DFT results

crystal	symmetry	case	experiment	method	remark	result
MnPt₆Ni₅	P4/mmm	(001)-plane biaxial strain: +2%	-	DFT (PBE)	-	magnetic moment per atom 0.81 μB per atom
KTiOTe	Pmm2	-	-	DFT (PBE)	-	magnetic moment per atom 0.27 μB per atom
wurtzite CdSe	P63mc	-	bulk modulus = 53 GPa	r2SCAN meta-GGA	-	bulk modulus K 52 GPa
CaSrHf₂O₆	P4/mmm	-	-	DFT (PBEsol)	without LO-TO splitting	top zone-centre optical mode 830 cm-1
CoNiC₂O₆	R3̄	(101̄0)-plane biaxial strain: +1.6%	-	DFT (PBE)	-	unit-cell parameter c 15.20 Å; ρ 4.121 g/cm³; mean distance to the closest neighbouring atom 1.460 Å; minimum first-shell distance around Ni 2.089 Å; longest Ni–X distance (X = first-shell neighbor) 2.134 Å; out-of-plane strain normal to (101̄0) -1.111 %
CsTlBr₃	Pm3̄m	uniaxially strained by +3% along [110], zero transverse strain	-	PBE+D4	-	density of states within about 0.2 eV of the Fermi energy 0.239 states/eV per atom; strain energy 3.112 meV atom⁻¹; uniaxial tensile stress (negative in compression) 0.812 GPa
HfZrO₄	Pc	-	-	r2SCAN meta-GGA	-	lowest ω_opt(Γ) (< 0 if imaginary) 108.8 cm-1; average ε_∞ 4.699; orientationally averaged refractive index in the long-wavelength limit 2.168
GaAlP₂	P3m1	at 2 GPa	-	PBEsol+D3(BJ)	-	average ε_∞ 9.391